DFT results

compound  symmetry  case  method  remark  result  measured
BN  -  two-dimensional crystal, biaxial strain ε∥ = +0.8%  PW91  -  ionization potential 5.89 eV  -
Fe2PdNiB2  Fmm2  on the lattice of Fe2CoNiB2  revPBE  -  density of states within about 0.2 eV of the Fermi level 0.698 states/eV per atom; spin polarisation near the Fermi level -20.01 %; largest spin moment on one atom 1.869 μB  -
CdHgSSe  R3m, #160  -1% uniaxial strain parallel to [0001]  Stillinger-Weber (force field)  -  volume 26.2 Å³/atom  -
LiOH  R3m, #160  -3% uniaxial strain parallel to [0001]  GGA-PBEsol  -  lattice constant a 3.420 Å; lattice constant c 6.531 Å; density 1.804 g/cm³; mean distance to the nearest neighbour 1.291 Å; mean transverse strain 0.456 %  unstrained LiOH (P4/nmm): density = 1.45 g/cm³ (298 K)
In2CoNiBi2  R3m, #160  +1.5% uniaxial strain parallel to [0001]  GGA-PBE  -  volume 22.5 Å³/atom  -
MnHg2F6  P42/mnm, #136  -  r²SCAN  -  largest spin moment on one atom 4.580 μB  -
Cu3Mn  Pmmm, #47  -  MACE-MPA-0 (machine-learned potential)  not the ground state  lowest optical phonon at the zone centre (negative if imaginary) 120.5 cm⁻¹  -
CdPbSSe  R3m, #160  -  PET-OMAD-S (machine-learned potential)  -  volume 23.8 Å³/atom  -